Relaxed structures from a DFT study of interstitial N near the interface of amorphous Al2O3 on amorphous InGa3Zn2O8

They can include metastable forms and reference structures, such as a clean host or a free molecule. Learned potentials proposed many of the starting structures, and made any amorphous part.

A periodic cell (Al52Ga30In10NO158Zn20, charge +2, net moment 1 μB), relaxed in r2SCAN:
271
Lattice="11 0 0 0 11 0 0 0 25.3497" pbc="T T T"
O 0.21 9.911 0.2
Ga 8.365 3.771 0.269
In 2.46 3.877 0.435
Zn 7.361 0.204 0.588
Zn 3.613 0.587 0.697
N 6.121 7.147 0.676
Ga 9.454 9.056 0.767
O 3.684 5.528 1.041
Ga 5.457 4.981 1.087
O 5.525 8.068 1.054
O 8.855 5.366 1.155
In 10.842 6.144 1.199
Ga 3.075 7.294 1.224
O 5.743 3.122 1.258
O 1.3 7.736 1.274
O 9.023 2.73 1.648
O 2.967 2.246 1.662
Zn 10.954 2.812 1.726
O 3.188 10.002 1.726
O 0.29 0.904 1.751
Zn 1.29 9.92 1.894
O 8.823 10.468 2.013
O 6.148 0.271 2.16
O 9.693 7.765 2.226
O 0.792 4.45 2.254
Ga 5.945 1.997 2.668
O 5.841 5.563 2.839
Zn 8.184 6.335 2.756
O 3.779 7.694 2.908
Ga 10.077 0.329 3.11
O 7.149 7.891 3.219
Zn 8.695 3.564 3.315
Ga 2.753 1.966 3.45
In 7.177 9.935 3.441
Ga 3.695 9.746 3.476
Ga 5.485 7.329 3.647
O 0.216 9.818 3.565
O 7.2 2.408 3.932
O 4.564 2.505 3.883
O 0.799 6.681 3.871
Ga 10.557 8.046 3.864
Zn 4.682 4.559 3.996
Ga 1.152 4.766 4.043
O 2.767 0.279 4.096
O 9.888 1.831 4.247
O 8.628 5.173 4.273
O 5.3 9.505 4.346
O 1.634 2.884 4.53
Zn 2.586 7.083 4.557
O 2.968 5.159 4.652
O 8.589 10.644 4.827
O 2.811 8.893 5.116
Zn 1.439 10.346 5.088
Ga 8.197 1.462 5.214
O 4.977 7.123 5.394
Ga 5.407 2.387 5.588
O 5.839 4.209 5.644
O 9.882 7.973 5.55
O 0.375 4.64 5.767
Zn 10.62 2.824 5.853
O 6.536 1.017 6.046
Ga 4.456 8.805 6.1
In 7.771 4.937 6.193
O 8.651 2.814 6.495
In 2.308 3.82 6.493
Zn 10.659 6.329 6.491
Zn 4.735 5.679 6.599
In 9.042 9.547 6.648
O 0.399 10.317 6.644
O 3.959 2.427 6.73
O 4.458 10.423 7.029
O 7.018 9.116 7.182
O 1.256 7.108 7.32
O 0.899 2.389 7.41
O 9.14 5.717 7.459
Ga 6.245 10.765 7.46
O 3.348 5.089 7.723
O 6.289 5.885 7.748
Ga 0.765 8.772 7.71
Zn 1.491 0.522 7.76
O 4.134 8.043 7.931
O 8.775 0.222 8.051
Ga 4.406 1.962 8.444
In 8.052 2.203 8.511
O 10.046 8.87 8.466
Zn 2.734 6.694 8.644
O 6.107 1.236 8.658
In 6.155 7.801 8.788
O 1.933 9.645 8.787
Ga 3.807 9.811 8.771
O 3.142 0.776 8.946
Ga 0.399 2.709 9.197
Ga 5.646 4.806 9.189
Zn 8.872 5.103 9.245
O 7.251 3.959 9.341
O 9.694 3.208 9.507
O 5.543 9.779 9.552
O 0.223 0.863 9.709
O 4.522 3.343 9.65
Ga 9.584 10.888 9.733
O 1.622 3.947 9.805
Ga 9.485 7.918 9.93
O 4.932 6.285 10.032
O 7.76 7.352 10.008
Zn 1.867 0.089 10.383
O 10.07 6.243 10.358
Zn 6.327 0.281 10.546
O 8.228 0.997 10.537
O 2.055 6.968 10.542
Ga 3.096 3.383 10.81
O 9.828 9.478 10.988
In 0.762 5.411 11.15
O 3.033 9.805 11.192
O 2.474 1.787 11.52
In 9.155 2.589 11.64
Zn 7.899 6.31 11.742
Ga 4.515 6.36 11.814
Ga 2.22 8.303 11.831
O 5.348 1.047 12.035
O 0.017 3.524 11.987
O 3.547 4.695 12.044
O 8.292 4.478 12.175
Zn 3.698 0.186 12.439
O 6.146 6.882 12.472
O 10.323 1.088 12.824
Ga 1.097 1.589 12.792
Ga 9.906 9.126 12.842
O 3.523 7.501 12.924
O 8.574 7.836 12.976
O 0.693 8.352 12.978
O 0.663 5.656 13.271
O 2.007 0.068 13.434
Ga 6.22 1.878 13.387
Ga 6.822 8.254 13.549
O 8.066 2.13 13.618
O 6.026 3.692 13.648
Al 0.098 4.067 13.697
Zn 4.144 4.123 13.754
Al 7.865 4.096 13.842
O 6.642 10.051 13.761
O 1.33 2.86 14.071
Al 0.763 7.076 14.256
O 9.776 10.031 14.443
Ga 9.497 0.949 14.579
O 9.595 4.05 14.62
O 7.552 5.606 14.819
Al 3.797 7.512 14.754
O 4.265 5.723 14.981
O 3.437 9.31 15.042
O 5.572 1.377 15.102
O 5.821 7.638 15.089
Al 2.069 10.482 15.072
O 2.16 6.813 15.248
O 10.412 7.287 15.335
Al 6.548 10.868 15.291
O 3.359 3.437 15.488
Al 5.926 5.815 15.62
Al 8.852 6.5 15.717
Al 1.532 2.515 15.832
O 8.132 0.399 15.903
O 10.605 1.91 15.904
Al 2.627 5.144 15.859
Al 10.032 9 15.947
O 2.375 0.946 16.006
O 0.784 9.648 16.005
Al 4.871 2.716 16.147
O 0.94 4.296 16.116
O 8.339 8.216 16.081
Al 9.911 3.58 16.395
O 5.886 4.151 16.474
O 5.828 9.838 16.503
Al 6.663 8.234 16.722
Al 4.161 9.383 16.663
O 8.194 2.912 16.974
O 9.084 5.21 16.96
O 4.178 7.689 17.033
O 6.752 6.4 17.2
Al 7.395 4.461 17.37
Al 8.108 1.242 17.46
O 2.772 5.323 17.607
O 4.443 1.973 17.652
Al 1.294 9.629 17.723
O 3.063 10.205 17.658
O 1.69 2.527 17.778
Al 2.833 1.032 17.884
Al 3 6.993 18.122
O 10.324 9.122 18.059
O 10.455 3.478 18.201
Al 1.301 4.353 18.183
O 1.552 7.982 18.244
O 6.673 0.668 18.325
O 6.966 8.587 18.448
O 9.504 0.824 18.469
Al 0.074 1.805 18.515
O 1.048 0.184 18.565
O 0.273 5.764 18.567
Al 9.61 5.098 18.898
Al 7.383 6.889 18.936
Al 10.893 7.464 18.935
O 7.583 4.853 19.103
O 9.131 6.905 19.073
Al 5.272 1.625 19.208
Al 6.543 10.127 19.335
Al 9.626 10.255 19.307
O 3.539 0.953 19.657
O 3.597 6.795 19.773
O 5.002 9.338 19.901
O 2.008 4.243 20.027
O 0.619 1.864 20.225
O 6.045 2.985 20.171
O 6.168 6.572 20.237
O 8.108 10.078 20.2
Al 1.17 0.125 20.436
O 5.865 0.523 20.613
O 9.903 4.727 20.614
Al 6.315 4.763 20.556
Al 4.902 7.753 20.647
O 2.318 9.71 20.625
O 0.319 7.499 20.672
O 10.609 10.315 20.744
Al 3.957 10.549 20.693
Al 3.049 5.465 20.793
Al 1.434 3.017 21.195
Al 0.204 5.779 21.442
Al 6.717 1.863 21.498
O 4.52 4.744 21.513
Al 1.85 8.126 21.548
O 8.393 2.438 21.907
O 1.922 6.216 21.905
Al 7.921 9.795 21.912
O 3.755 8.055 22.005
Al 9.035 4.235 22.097
O 7.312 4.894 22.086
O 1.183 0.404 22.236
O 2.812 2.49 22.247
O 6.663 8.68 22.213
O 0.487 3.9 22.354
O 4.037 0.006 22.465
Al 10.825 10.227 22.582
Al 4.238 3.427 22.679
O 9.354 9.11 22.706
O 7.275 0.288 22.818
O 10.013 5.927 22.755
O 5.716 2.47 22.858
O 0.983 8.824 23.046
Al 2.603 0.872 23.055
Al 9.528 7.451 23.406
Al 8.655 1.609 23.49
Al 5.498 10.968 23.485
Al 6.795 5.73 23.558
Al 4.205 8.079 23.672
O 10.097 0.592 23.82
O 9.326 3.638 23.932
O 5.459 6.84 23.898
O 7.929 7.001 23.932
Al 0.099 3.976 24.037
Al 6.824 8.403 23.996
O 5.303 9.37 24.223
O 4.12 3.56 24.442
O 2.164 0.562 24.7
Al 5.769 2.641 24.773
O 2.89 7.981 24.798
Al 1.077 8.41 24.822
O 5.184 0.935 24.928
O 7.58 1.973 24.896
O 6.651 4.529 24.884
O 10.366 7.67 24.938
O 0.954 5.185 24.976
O 0.59 2.621 25.098
Al 0.429 0.771 25.192
O 7.846 9.405 25.171

A periodic cell (Al52Ga30In10NO158Zn20, charge +3), relaxed in r2SCAN:
271
Lattice="11 0 0 0 11 0 0 0 25.3497" pbc="T T T"
O 0.247 9.988 0.234
In 2.458 3.901 0.29
Zn 7.133 0.067 0.589
Zn 3.57 0.752 0.675
O 6.542 6.969 0.802
O 3.765 5.538 0.941
Ga 9.467 9.088 0.936
Ga 5.555 5.023 1.022
N 7.83 6.946 1.15
Ga 3.228 7.333 1.071
O 5.759 3.106 1.161
O 1.474 7.89 1.307
O 9.046 3.473 1.519
O 8.23 5.859 1.478
In 0.071 6.333 1.503
O 0.17 1.086 1.645
Zn 10.93 2.988 1.627
O 2.927 2.392 1.668
O 3.256 10.184 1.717
Zn 1.378 10.033 1.84
O 8.85 10.513 2.119
O 6.113 0.302 2.215
O 0.575 4.556 2.5
O 9.89 7.853 2.451
Ga 5.973 2.06 2.64
O 4.072 7.837 2.645
O 5.862 5.45 2.838
Ga 10.15 0.439 3.1
Zn 8.441 3.994 3.241
Ga 5.633 7.218 3.433
O 7.242 8.027 3.359
Ga 3.829 9.929 3.428
Ga 2.77 2.093 3.458
O 0.388 10.026 3.577
In 7.205 10.085 3.569
O 7.349 2.475 3.755
O 4.617 2.537 3.877
O 1.018 6.789 3.864
Ga 10.937 8.264 3.95
Zn 4.707 4.541 4.015
O 2.86 0.423 4.108
O 9.987 1.905 4.226
Ga 1.227 4.84 4.194
Zn 8.598 7.029 4.198
Zn 2.874 7.148 4.346
O 5.34 9.776 4.448
O 1.714 2.972 4.628
O 8.587 5.226 4.618
O 3.057 5.217 4.73
O 2.868 8.979 4.941
O 8.657 10.744 4.92
Ga 8.282 1.603 5.136
O 4.955 7.226 5.167
Zn 1.6 10.518 5.157
O 9.86 7.987 5.436
Ga 5.335 2.415 5.639
O 5.831 4.199 5.69
Zn 10.688 2.864 5.85
O 0.47 4.697 5.908
O 6.581 1.129 5.961
Ga 4.475 8.897 6.005
Zn 4.722 5.844 6.426
O 8.741 2.803 6.519
In 7.701 4.834 6.549
O 0.479 10.259 6.638
In 2.354 3.841 6.659
Zn 10.715 6.316 6.714
In 9.144 9.64 6.701
O 3.938 2.404 6.813
O 4.452 10.492 7.007
O 7.086 9.214 7.167
O 1.385 7.075 7.338
Ga 6.248 10.829 7.288
O 0.895 2.404 7.479
O 9.161 5.801 7.588
O 6.222 6.097 7.632
Ga 0.865 8.731 7.748
O 3.603 5.086 7.795
O 4.147 8.106 7.807
Zn 1.429 0.528 7.864
O 8.95 0.234 8.143
O 10.108 8.685 8.357
Ga 4.451 1.929 8.52
In 8.062 2.151 8.505
O 6.14 1.157 8.632
Zn 2.882 6.734 8.711
Ga 3.824 9.846 8.741
O 7.12 4.018 8.755
In 6.168 7.875 8.781
O 1.952 9.667 8.831
Ga 5.404 4.867 8.928
O 3.163 0.767 8.995
Ga 0.35 2.752 9.266
Zn 8.815 5.111 9.344
O 9.613 3.226 9.548
O 5.476 9.717 9.634
O 4.559 3.318 9.71
O 0.248 0.91 9.795
O 1.637 3.971 9.784
Ga 9.494 7.892 9.882
Ga 9.598 10.963 9.877
O 4.854 6.327 9.966
O 7.767 7.321 9.969
O 10.049 6.242 10.446
Zn 1.917 0.127 10.458
O 2.053 7.002 10.541
Zn 6.295 0.217 10.571
O 8.18 1.015 10.582
Ga 3.096 3.374 10.831
O 9.831 9.455 10.954
In 0.79 5.435 11.162
O 3.022 9.81 11.264
O 2.466 1.806 11.567
In 9.138 2.581 11.698
Zn 7.894 6.329 11.748
Ga 4.488 6.371 11.779
Ga 2.212 8.309 11.87
O 5.316 1.028 12.035
O -0.001 3.539 11.958
O 3.509 4.718 12.034
O 8.197 4.451 12.119
O 6.12 6.894 12.419
Zn 3.706 0.137 12.536
O 10.302 1.087 12.824
Ga 1.086 1.574 12.828
Ga 9.885 9.098 12.83
O 3.506 7.48 12.943
O 8.531 7.843 12.957
O 0.663 8.339 12.982
O 0.656 5.649 13.272
Ga 6.179 1.873 13.385
O 1.973 0.057 13.469
Ga 6.771 8.247 13.535
O 8.027 2.123 13.62
O 5.977 3.684 13.642
Al 0.065 4.068 13.676
O 6.579 10.042 13.749
Zn 4.096 4.14 13.755
Al 7.816 4.092 13.821
O 1.284 2.868 14.083
Al 0.734 7.065 14.262
O 9.739 10.023 14.417
Ga 9.458 0.938 14.588
O 9.559 4.046 14.584
O 7.512 5.595 14.795
Al 3.765 7.499 14.789
O 4.228 5.707 14.997
O 3.391 9.306 15.046
O 5.525 1.363 15.091
O 5.795 7.616 15.076
Al 2.012 10.463 15.11
O 2.12 6.799 15.258
O 10.364 7.273 15.31
Al 6.498 10.852 15.285
O 3.306 3.432 15.493
Al 5.893 5.787 15.619
Al 8.811 6.479 15.71
Al 1.475 2.51 15.846
O 8.092 0.364 15.897
O 10.562 1.902 15.897
Al 2.582 5.138 15.877
Al 9.979 8.982 15.917
O 2.306 0.941 16.017
O 0.711 9.63 16.029
Al 4.818 2.7 16.14
O 8.3 8.203 16.066
O 0.879 4.284 16.154
Al 9.89 3.581 16.393
O 5.857 4.121 16.473
O 5.779 9.822 16.499
Al 6.62 8.217 16.701
Al 4.109 9.376 16.676
O 8.171 2.875 16.925
O 9.063 5.191 16.94
O 4.135 7.67 16.989
O 6.74 6.368 17.183
Al 7.39 4.417 17.341
Al 8.069 1.218 17.452
O 4.37 1.928 17.624
O 2.73 5.326 17.618
O 2.97 10.177 17.641
O 1.623 2.511 17.8
Al 1.208 9.591 17.76
Al 2.749 1.001 17.885
Al 2.997 6.996 18.146
O 10.284 9.084 18.117
O 10.375 3.451 18.247
Al 1.285 4.338 18.214
O 6.629 0.642 18.32
O 1.506 7.937 18.264
O 6.954 8.562 18.422
O 9.441 0.795 18.493
O 0.985 0.176 18.588
Al 0.012 1.79 18.553
O 0.23 5.703 18.676
Al 7.361 6.868 18.895
Al 9.564 5.04 18.982
Al 10.857 7.421 18.983
O 7.602 4.734 19.083
O 9.092 6.846 19.112
Al 5.19 1.555 19.159
Al 6.485 10.085 19.311
Al 9.545 10.217 19.333
O 3.482 0.909 19.645
O 4.897 9.324 19.747
O 3.641 6.808 19.765
O 2.047 4.217 20.004
O 5.966 2.929 20.111
O 6.133 6.475 20.124
O 8.032 10.014 20.227
O 0.56 1.868 20.273
Al 1.096 0.114 20.458
Al 6.252 4.713 20.451
O 5.785 0.461 20.601
O 2.23 9.695 20.618
Al 3.073 5.48 20.745
O 0.265 7.472 20.722
Al 5.035 7.809 20.701
Al 3.887 10.473 20.658
O 9.83 4.719 20.773
O 10.536 10.303 20.76
Al 1.454 3.025 21.184
Al 6.582 1.816 21.406
O 4.517 4.701 21.475
Al 0.238 5.762 21.523
Al 1.832 8.105 21.546
O 8.284 2.187 21.906
O 1.977 6.239 21.871
O 6.349 8.478 21.862
Al 7.732 9.478 21.876
Al 8.85 3.928 21.999
O 7.252 4.766 21.988
O 3.714 8.106 21.956
O 2.832 2.394 22.16
O 1.126 0.343 22.268
O 0.668 4.006 22.375
O 3.994 10.897 22.489
Al 4.217 3.368 22.595
Al 10.746 10.157 22.562
O 9.246 9.024 22.699
O 5.692 2.397 22.828
O 7.171 10.971 22.872
Al 2.572 0.83 23.018
O 10.401 6.035 23.06
O 0.882 8.781 23.077
Al 8.469 1.153 23.385
Al 6.763 5.696 23.406
Al 9.582 7.472 23.528
Al 5.44 10.771 23.5
Al 4.241 7.967 23.578
O 10.037 0.489 23.796
O 9.283 3.847 23.77
O 7.916 6.965 23.85
O 5.423 6.708 23.889
Al 0.024 4.381 23.956
O 5.348 9.201 24.296
O 4.088 3.476 24.364
Al 6.723 8.111 24.585
O 2.136 0.725 24.694
Al 5.694 2.571 24.705
O 2.896 7.993 24.697
O 7.604 1.832 24.818
O 6.681 4.471 24.76
Al 1.079 8.465 24.848
O 5.22 0.83 24.923
O 0.48 2.805 24.997
Al 0.376 0.895 25.123
O 10.323 7.724 25.138
O 0.945 5.314 25.19
Ga 8.271 3.535 25.276
O 7.826 9.354 25.332

A periodic cell (Al52Ga30In10NO158Zn20, charge +3), relaxed in r2SCAN:
271
Lattice="11 0 0 0 11 0 0 0 25.3497" pbc="T T T"
O 7.85 9.239 0.243
In 2.371 3.841 0.284
O 0.311 9.949 0.284
Zn 7.364 0.079 0.713
Zn 3.538 0.725 0.691
O 5.627 7.076 0.732
Ga 5.585 5.178 0.846
Ga 3.522 7.328 0.999
Ga 9.584 9.071 1.013
O 5.788 3.142 1.079
O 3.684 5.33 1.247
O 9.084 3.943 1.296
O 8.118 5.861 1.265
O 1.64 7.857 1.272
N 9.105 5.265 1.549
O 0.053 1.105 1.636
In 0.265 6.347 1.605
O 2.894 2.362 1.705
O 3.328 10.167 1.749
Zn 10.991 2.961 1.756
Zn 1.471 9.833 1.856
O 6.174 0.327 2.223
O 8.902 10.527 2.158
O 0.763 4.489 2.502
O 9.941 7.854 2.467
Ga 6.004 2.094 2.567
O 4.006 7.806 2.748
O 5.896 5.396 2.814
Zn 4.099 4.605 3.14
Ga 10.202 0.402 3.175
O 7.266 8.044 3.237
Ga 5.66 7.231 3.349
Ga 2.793 2.055 3.504
O 7.477 2.589 3.543
Ga 3.872 9.889 3.465
O 0.472 10.005 3.586
In 7.236 10.091 3.591
O 4.635 2.686 3.762
Zn 7.202 4.455 3.927
O 0.989 6.761 3.858
Ga 10.944 8.265 3.995
O 2.965 0.411 4.171
O 10.097 1.907 4.242
Ga 1.233 4.807 4.248
Zn 2.871 7.145 4.344
Zn 8.551 7.16 4.275
O 5.391 9.749 4.464
O 3.081 5.217 4.63
O 1.767 2.944 4.7
O 8.563 5.396 4.812
O 8.71 10.816 4.892
Ga 8.325 1.723 5.015
O 2.903 8.952 4.981
O 5.06 7.205 5.137
Zn 1.676 10.509 5.192
Ga 5.337 2.545 5.522
O 9.881 8.044 5.48
O 6.085 4.21 5.634
O 6.566 1.192 5.723
Zn 10.722 2.832 5.899
O 0.498 4.691 5.955
Ga 4.532 8.828 6.009
Zn 4.853 5.697 6.241
O 8.763 2.82 6.499
O 0.52 10.27 6.642
In 2.38 3.826 6.715
In 9.215 9.727 6.71
O 4.019 2.459 6.769
In 7.834 4.917 6.772
Zn 10.785 6.315 6.794
O 4.473 10.489 6.946
O 7.139 9.304 7.112
Ga 6.258 10.905 7.067
O 1.463 7.099 7.331
O 0.93 2.402 7.52
O 6.245 6.125 7.621
O 3.692 5.111 7.699
O 9.322 5.821 7.816
O 4.209 8.132 7.812
Ga 0.918 8.744 7.764
Zn 1.455 0.531 7.893
O 9.091 0.286 8.149
O 10.162 8.701 8.363
O 6.21 1.161 8.489
Ga 4.532 1.946 8.47
In 8.111 2.148 8.492
Zn 2.978 6.744 8.691
Ga 3.893 9.887 8.699
O 7.173 4.042 8.796
In 6.211 7.92 8.763
O 2.018 9.703 8.816
Ga 5.431 4.902 8.906
O 3.239 0.798 8.972
Ga 0.399 2.746 9.321
Zn 8.877 5.062 9.541
O 9.65 3.193 9.569
O 4.6 3.335 9.668
O 5.498 9.729 9.652
O 0.316 0.908 9.837
O 1.689 3.986 9.772
O 4.846 6.342 9.947
Ga 9.526 7.88 9.861
Ga 9.656 10.966 9.897
O 7.786 7.361 9.969
Zn 2.014 0.143 10.463
O 2.082 7.016 10.525
Zn 6.34 0.2 10.557
O 8.199 1.001 10.565
O 10.063 6.284 10.586
Ga 3.15 3.365 10.816
O 9.859 9.448 10.951
In 0.848 5.446 11.177
O 3.06 9.799 11.285
O 2.504 1.814 11.566
In 9.163 2.555 11.709
Ga 4.494 6.379 11.769
Zn 7.918 6.36 11.763
O 0.022 3.545 11.934
Ga 2.225 8.309 11.876
O 5.338 1.024 12.01
O 3.533 4.715 12.02
O 8.207 4.446 12.072
O 6.127 6.901 12.4
Zn 3.763 0.092 12.571
O 10.33 1.079 12.817
Ga 1.123 1.55 12.825
Ga 9.899 9.084 12.818
O 3.509 7.465 12.951
O 8.523 7.857 12.969
O 0.674 8.325 12.986
O 0.698 5.629 13.285
Ga 6.186 1.865 13.372
O 2.007 0.044 13.476
Ga 6.758 8.252 13.531
O 8.037 2.107 13.601
O 5.991 3.679 13.608
Al 0.083 4.051 13.664
Zn 4.109 4.133 13.749
O 6.542 10.045 13.74
Al 7.824 4.093 13.786
O 1.293 2.847 14.075
Al 0.742 7.051 14.268
O 9.737 10.02 14.396
Ga 9.46 0.928 14.582
O 9.563 4.024 14.55
O 7.516 5.593 14.759
Al 3.767 7.487 14.803
O 4.23 5.694 14.993
O 5.523 1.36 15.078
O 5.792 7.607 15.068
O 3.387 9.292 15.057
Al 2.012 10.451 15.124
O 2.121 6.787 15.274
O 10.355 7.266 15.294
Al 6.485 10.844 15.284
O 3.309 3.419 15.485
Al 5.901 5.774 15.601
Al 8.799 6.475 15.703
Al 1.47 2.491 15.845
O 8.086 0.342 15.891
O 10.561 1.885 15.882
Al 2.58 5.116 15.872
Al 9.97 8.978 15.891
O 2.305 0.932 16.022
O 0.689 9.634 16.035
Al 4.812 2.683 16.143
O 0.871 4.261 16.138
O 8.298 8.205 16.055
Al 9.886 3.561 16.372
O 5.862 4.104 16.451
O 5.767 9.809 16.493
Al 6.62 8.211 16.696
Al 4.099 9.361 16.696
O 8.171 2.839 16.907
O 9.056 5.165 16.906
O 4.126 7.65 16.984
O 6.759 6.357 17.15
Al 7.397 4.383 17.319
Al 8.061 1.187 17.456
O 4.373 1.905 17.626
O 2.716 5.299 17.614
O 2.941 10.164 17.636
O 1.612 2.496 17.805
Al 1.18 9.586 17.773
Al 2.741 0.987 17.9
Al 2.962 6.978 18.121
O 10.272 9.075 18.148
O 10.364 3.433 18.235
Al 1.256 4.325 18.204
O 1.482 7.924 18.241
O 6.627 0.599 18.332
O 6.953 8.54 18.419
O 9.427 0.775 18.509
O 0.968 0.172 18.607
Al 10.998 1.776 18.565
O 0.2 5.7 18.62
Al 7.345 6.84 18.877
Al 9.555 5.021 18.972
Al 10.838 7.407 18.975
O 7.609 4.689 19.057
O 9.072 6.819 19.117
Al 5.189 1.502 19.162
Al 6.48 10.046 19.337
Al 9.523 10.198 19.362
O 3.488 0.876 19.649
O 4.867 9.307 19.696
O 3.57 6.807 19.753
O 1.96 4.22 20.002
O 6.053 6.4 20.009
O 5.992 2.867 20.095
O 0.517 1.857 20.297
O 8.02 9.982 20.264
Al 6.212 4.662 20.393
Al 1.06 0.105 20.482
O 5.776 0.411 20.629
Al 5.002 7.765 20.624
O 2.189 9.694 20.599
Al 3.025 5.461 20.718
O 0.263 7.449 20.713
Al 3.866 10.42 20.673
O 9.847 4.689 20.763
O 10.509 10.277 20.796
Al 1.406 3.028 21.198
O 4.464 4.599 21.328
Al 6.542 1.784 21.426
Al 1.838 8.098 21.527
Al 0.211 5.778 21.561
O 6.364 8.335 21.724
O 8.248 2.136 21.935
Al 8.819 3.895 21.944
O 7.251 4.769 21.916
O 1.972 6.235 21.889
O 3.704 8.18 21.885
Al 7.697 9.379 21.897
O 2.796 2.378 22.149
O 1.107 0.314 22.294
O 0.661 4.023 22.412
O 3.988 10.874 22.519
Al 4.17 3.386 22.564
Al 10.745 10.086 22.585
O 5.657 2.416 22.843
O 9.212 8.952 22.75
O 7.153 10.881 22.922
Al 2.56 0.816 23.024
O 10.3 6.038 23.078
O 0.918 8.756 23.082
Al 6.674 5.743 23.279
Al 8.469 1.053 23.373
O 5.098 6.315 23.499
Al 4.284 7.824 23.465
Al 5.423 10.671 23.548
O 9.26 3.82 23.711
Al 9.453 7.43 23.651
O 10.031 0.402 23.828
Al 10.979 4.386 23.973
O 7.745 6.962 24.041
O 5.433 9.037 24.208
O 3.981 3.457 24.347
O 6.61 4.481 24.638
O 2.969 7.899 24.645
O 2.112 0.768 24.71
Al 5.522 2.541 24.694
Al 1.146 8.377 24.828
O 5.174 0.792 24.92
O 7.701 1.731 24.877
O 0.396 2.807 25.049
Al 6.675 8.058 25.026
Ga 8.114 3.505 25.07
Al 0.351 0.866 25.154
O 0.923 5.312 25.191
O 10.348 7.701 25.173
